Calculated properties

r2SCAN predicts that CuGaSi2As4 (I-4, No. 82) has a theoretical density of 4.83 g/cm^3 and an E_coh of 3.65 eV/atom.